hexagonal ordered W$_{0.5}$Mo$_{0.5}$C in #194, biaxial ε$_∥$ = +1.5%, (0001) plane; GGA-PBE; calculated band gap 0.00 eV [expt.: unstrained W0.5Mo0.5C (hexagonal, P-6m2): band gap = 0 eV (a metal, no gap)]